- HfNbIr₆ (No. 225): WC computed Eg 0.0 eV
- NiAs-type AlAs (P63/mmc): TPSS density of states within about 0.2 eV of the Fermi energy 0.206 states/eV per atom, Fermi-surface average of vF 6.328 10⁵ m/s
- silver aluminum oxide (No. 33): DFT (PBEsol) reciprocal of the direction-averaged inverse hole effective mass 2.487 mₑ
- PbSiO₄ (No. 216): DFT-LDA (remark: doubtful: it includes the strain energy of another functional's geometry) ΔHf -1.8 eV per atom